Simulation summary

With r2SCAN+U, we obtain for bilayer Ruddlesden–Popper La3Ni2O7 in Cmcm a ΔEf of -2.8 eV per atom.

Experiment gives NaH (Fm-3m) a formation enthalpy of -13.7 kcal/mol (rock-salt, 298 K). Calculations on NaH in Fm-3m with r²SCAN yield a ΔEf of -0.3 eV per atom.

With r2SCAN+rVV10, we obtain for K2TiS3 in C2/c a ΔEf of -1.6 eV per atom.

With r²SCAN, we obtain for Sn2O(CN2) in Pccn a ΔEf of -0.4 eV per atom.

Calculations on Ba4Ir3O10 in P21/c with r²SCAN yield a ΔEf of -2.0 eV per atom.

Calculations on Gd7YO12 in I212121 with r²SCAN yield a ΔEf of -3.7 eV per atom.

With r²SCAN, we obtain for Mg4Rh7P6 in Im-3m a ΔEf of -0.8 eV per atom.

Calculations on AgPtAsO6 in P-31c with r²SCAN yield a ΔEf of -0.7 eV per atom.

Calculations on X2-Sc2SiO5 with r²SCAN yield a ΔEf of -3.6 eV per atom.

Calculations on Mg3MoO6 in R-3 with r²SCAN yield a ΔEf of -2.6 eV per atom.

With r²SCAN, we obtain for Bi2Pd2O7 in Fd-3m a ΔEf of -0.9 eV per atom.

With r²SCAN, we obtain for Ba2PrNbO6 in R-3 a ΔEf of -3.3 eV per atom.

As measured, CrAsO4 (phase not stated) has a formation enthalpy of -1062.1 kJ/mol (298.15 K). With r2SCAN+U, we obtain for CrAsO4 in Imma a ΔEf of -1.8 eV per atom.

Calculations on MgMnSi2O6 in C2/c with r2SCAN+U yield a ΔEf of -2.9 eV per atom.

Calculations on ordered Ba0.25Sr0.75O in Pm-3m with r²SCAN yield a ΔEf of -2.9 eV per atom.

With r2SCAN+U, we obtain for Rb2LiFeF6 in Fm-3m a ΔEf of -3.0 eV per atom.

With r²SCAN, we obtain for LiNdGeO4 in Pbcn a ΔEf of -2.7 eV per atom.

With r2SCAN+rVV10, we obtain for Ta3SBr7 in Cm a ΔEf of -1.1 eV per atom.

With r²SCAN, we obtain for Y4N2SeS2 in C2/m a ΔEf of -2.2 eV per atom.

With r²SCAN, we obtain for double perovskite Sr2CdTeO6 a ΔEf of -2.2 eV per atom.

With r²SCAN, we obtain for Ba2YAuO6 in Fm-3m a ΔEf of -2.3 eV per atom.

Calculations on cubic Cs2NaFeCl6 with r2SCAN+U+rVV10 yield a ΔEf of -1.8 eV per atom.

With r2SCAN+rVV10, we obtain for β-ZrNBr a ΔEf of -1.9 eV per atom.

With r²SCAN, we obtain for AgCd2AlO4 in I-42m a ΔEf of -1.6 eV per atom.

With r2SCAN+rVV10, we obtain for ordered Ba0.5Ca0.5Te2 in P4/nbm a ΔEf of -1.3 eV per atom.

With r2SCAN+rVV10, we obtain for K2MnS2 in Ibam a ΔEf of -1.4 eV per atom.

In the lab, Ta2C (P-3m1) shows a formation enthalpy of -203 kJ/mol, or -0.7013 eV/atom (298 K). With r²SCAN, we obtain for Ta2C in Pbcn a ΔEf of -0.6 eV per atom.

Calculations on Ca2MnTaO6 in P21/m with r2SCAN+U yield a ΔEf of -3.1 eV per atom.

With r²SCAN, we obtain for ordered Hf0.75Zr0.25O2 in P1 a ΔEf of -3.8 eV per atom.

Calculations on Ba2BN2F in Pnma with r²SCAN yield a ΔEf of -2.0 eV per atom.

Calculations on BaCr2As2 in I4/mmm with r²SCAN yield a ΔEf of -0.7 eV per atom.

With r2SCAN+rVV10, we obtain for MgZnTeSe in R3m a ΔEf of -1.0 eV per atom.